| Formula | Functional | Zero-point energy change on adsorption [eV] | Net Bader charge on the adsorbate [e] | Work function change on adsorption (one adsorbate per 1.23 nm²) [eV] | Highest harmonic wavenumber of the adsorbate [cm-1] |
|---|---|---|---|---|---|
| adsorbed AlCl2I on the Al/Cu-terminated (001) facet of the η2 phase of CuAl (lattice parameters a > c > b) | rev-vdW-DF2 | 0.01 | -0.48 | 0.64 | 384 |